| compound | symmetry | theory | remark | magnetic moment [μB/atom] | experiment |
|---|---|---|---|---|---|
| C15 Laves phase TaV2 | - | r2SCANh | - | 0.1 | - |
| orthorhombic YGa | No. 63 | vdW-DF3-opt2 | - | 0.0 | - |
| orthorhombic Ruddlesden–Popper La4Ni3O10 | No. 64 | DFT (LDA) | - | 0.0 | - |
| rhombohedral CrBr3 | - | r2SCANh | - | 0.8 | saturation moment per atom = 0.75 μB (BiI3 type, saturation magnetization, easy axis c) |
| orthorhombic Rh2Si | No. 62 | HSEsol | - | 0.1 | - |
| CsCl-type LuPd | Pm-3m | BLYP | - | 0.0 | - |
| MnSiO3 | P21/c | revTPSS | in its own antiferromagnetic order | 0.0 | - |
| Th3P4-type La3S4 | - | DFT-HSE06 | - | 0.0 | - |
| Cr3Si-type V3Ge | - | vdW-DF-cx | - | 0.0 | - |
| rhombohedral Bi2MnTe4 | No. 166 | revTPSS | in its own antiferromagnetic order | 0.0 | - |
| cadmium ferrite (CdFe2O4) | - | r2SCAN+rVV10 | in its own antiferromagnetic order | 0.0 | - |
| CoBr2 | P-3m1 | DFT-PBE | in its own antiferromagnetic order | 0.0 | - |
| HoIr | Pm-3m | BEEF-vdW | 4f moments left out | 0.0 | - |
| alpha-CoI2 | No. 164 | r2SCAN+D3 | D3 may have made this false; in its own antiferromagnetic order | 0.0 | - |
| tetragonal CeC2 | No. 139 | DFT-PBEsol | - | 0.0 | - |
| cubic Co2FeGa | No. 225 | BLYP | - | 1.3 | saturation moment per atom = 1.3 μB (low temperature compared to Tc, SQUID magnetometry) |